DFT results

N12 predicts that tetragonal PWO has a formation energy of -1.88 eV/atom. In the lab, PbWO4 (I41/a) shows a formation enthalpy of -1121 kJ/mol, or -1.9369 eV/atom (298 K).
LDA gives tetragonal PH$_4$Br (phosphonium bromide) (P4/nmm, No. 129) (remark: without LO-TO splitting) a highest zone-center phonon frequency of 2296 cm-1.
r²SCAN gives monoclinic Sn$_2$Sr$_4$TeSe$_5$ (C2/m, No. 12) a formation energy of -1.62 eV/atom.
rev-vdW-DF2 predicts that monoclinic TeS$_2$ (tellurium disulfide) (C2, No. 5) (+3.6% equibiaxial strain in (100)) (remark: doubtful: it relaxed to a cell whose proportions differ from the given one's by over 8%) has a volume of 25.8 Å³/atom.
r²SCAN gives tetragonal CrTa$_5$ (P4/mmm, No. 123) a lowest optical phonon at the zone centre (negative if imaginary) of 40.92 cm⁻¹.
r2SCAN+D4 predicts that Zn2AlIn3O8 (R-3m) has a volume of 11.8 Å³/atom.
PET-OMat-S (machine-learned potential) gives rhombohedral Mo$_3$Nb$_2$ (R$\bar{3}$m, No. 166) a formation energy of -0.09 eV/atom.
AM05 predicts that double perovskite cesium silver antimony bromide has a calculated smallest direct gap of 1.867 eV.
PET-OMAD-S (machine-learned potential) gives tetragonal Al$_2$CuSe$_4$ (I$\bar{4}$2m, No. 121) a formation energy of -0.60 eV/atom.
r²SCAN predicts that HfNbSe4 (P2/m) has a density of states within about 0.4 eV of the Fermi level of 0.436 states/eV per atom.
HSE06+D3 predicts that triclinic VYS$_4$ (P$\bar{1}$, No. 2) (under 1 GPa) has a lattice constant a of 6.461 Å, a lattice constant b of 6.608 Å, a lattice constant c of 6.744 Å, a density of 3.134 g/cm³, a mean distance to the nearest neighbour of 2.214 Å and a shortest distance from V to its first shell of neighbours of 2.080 Å.
PET-OMAD-S (machine-learned potential) predicts that rhombohedral Zn$_3$Ba$_3$SbAs$_2$H$_3$ (R3, No. 146) (remark: without LO-TO splitting) has a highest zone-center phonon frequency of 1158 cm-1.
r²SCAN gives hexagonal Al$_2$CuAg (P6$_3$mc, No. 186) a density of states within about 0.2 eV of the Fermi level of 0.206 states/eV per atom.
HSE predicts that orthorhombic RhTe$_5$ (Cmmm, No. 65) (under 1.5 GPa) has a density of states within about 0.2 eV of the Fermi level of 0.440 states/eV per atom.
SOGGA11 predicts that ZnHgSe2 (Cm) has a calculated smallest direct gap of 0.795 eV.
r2SCAN+D3(BJ) predicts that trigonal Ga$_2$Mg$_2$S$_3$Te$_2$ (P$\bar{3}$m1, No. 164) (remark: without LO-TO splitting) has a highest zone-center phonon frequency of 449 cm-1.
HSE predicts that monoclinic Mg$_2$Sr$_3$As$_4$ (C2/m, No. 12) has a volume of 26.6 Å³/atom.
PET-OMat-S (machine-learned potential) predicts that monoclinic Pb$_3$S$_2$Se (C2/c, No. 15) (-0.8% equibiaxial strain in (001)) (remark: without LO-TO splitting) has a highest zone-center phonon frequency of 203 cm-1.
mBJ predicts that tetragonal BeLiP (P4/nmm, No. 129) (uniaxial strain ∥ [001]: +1.5%, transverse dimensions constant) has a mean electron effective mass of 0.35 m_e.
LDA gives hexagonal ScBC (P6$_3$/mmc, No. 194) a density of states within about 0.2 eV of the Fermi level of 0.119 states/eV per atom.
BEEF-vdW gives Fe2CoGa (F-43m) a formation energy of -0.15 eV/atom.
LDA gives cubic CuNi$_4$Sc (F$\bar{4}$3m, No. 216) (under 6 GPa) a volume of 11.3 Å³/atom.
r2SCAN+D3(BJ) gives cubic LiCs$_2$Sb (F$\bar{4}$3m, No. 216) a calculated band gap of 1.49 eV.
PBEsol+DMFT predicts that tetragonal AuTi$_3$ (P4/mmm, No. 123) (+1% equibiaxial strain in (001)) has a largest lasting moment of a d shell in the paramagnet of 0.211 μB, a largest instantaneous moment of a d shell of 1.683 μB and a mass enhancement of the quasiparticles of 1.221.
LDA gives SnO2 (Pbca) (remark: doubtful: it includes the strain energy of another functional's geometry) a formation energy of -1.96 eV/atom. Experimentally, SnO2 (rutile, P42/mnm) has a formation enthalpy of -138.8 kcal/mol.
PET-OMat-S (machine-learned potential) gives Sr4CuAu (P4/mmm) a formation energy of -0.23 eV/atom.
GGA-PBEsol predicts that rhombohedral CaSr$_3$N$_2$F$_2$ (R$\bar{3}$m, No. 166) has a mean electronic relative permittivity of 4.689 and a long-wavelength refractive index (mean over directions) of 2.165.
GGA-PBEsol gives orthorhombic CuAgLi (Imm2, No. 44) (lattice fixed to that of AuAgCu) (remark: doubtful) a mean Fermi velocity of 8.891 10⁵ m/s.
HISS predicts that hexagonal Ti$_5$HfN$_6$ (P$\bar{6}$m2, No. 187) has a calculated band gap of 0.00 eV.
r²SCAN predicts that rhombohedral Ga$_4$HgP$_4$Se (R3m, No. 160) has a calculated band gap of 1.20 eV.
r2SCAN+SOC predicts that tetragonal AuV$_8$ (I4/mmm, No. 139) (+2% equibiaxial strain in (001)) has a density of states within about 0.2 eV of the Fermi level of 0.999 states/eV per atom.
GGA-PBEsol gives K2NaNbSe4 (I-42m) a bulk modulus of 18 GPa.